defect antifluorite Li6CoO4, T = 600 K by r2SCAN+U -> frequency below which heat is carried in 100 nm grains (50%) 99 cm-1, frequency below which heat is carried in 100 nm grains (90%) 400 cm-1
CuIn5S8 thiospinel, T = 300 K by r2SCAN meta-GGA -> frequency below which heat is carried in 100 nm grains (50%) 47 cm-1, frequency below which heat is carried in 100 nm grains (90%) 119 cm-1
CsNaSe in P4/nmm, T = 300 K by r2SCAN+rVV10 -> frequency below which heat is carried in 100 nm grains (50%) 39 cm-1, frequency below which heat is carried in 100 nm grains (90%) 162 cm-1
half-Heusler ErNiSb in F-43m, T = 600 K by r2SCAN meta-GGA -> frequency below which heat is carried in 100 nm grains (50%) 79 cm-1, frequency below which heat is carried in 100 nm grains (90%) 147 cm-1
BiVO(PO4) in P-1, T = 600 K by r2SCAN+U -> frequency below which heat is carried in 100 nm grains (50%) 51 cm-1, frequency below which heat is carried in 100 nm grains (90%) 231 cm-1
cuspidine-type Gd4Ga2O9, T = 600 K by r2SCAN meta-GGA -> frequency below which heat is carried in 100 nm grains (50%) 41 cm-1, frequency below which heat is carried in 100 nm grains (90%) 121 cm-1